splitting of adsorbed SiI3N(C(CH3)(NCH3))(CH3) into surface-bound SiI3 and N,N'-dimethylacetamidinate fragments on the NiSi2(111) face terminated by silicon, Me-amd: N,N'-dimethylacetamidinate
functional: r2SCAN+rVV10//rev-vdW-DF2
remark: the same calculation in rev-vdW-DF2 missed its lab check; a lower, chelated state may have been missed; only an estimate, as no saddle converged
intrinsic activation energy of the surface step, from the adsorbed reactant: 0.18 eV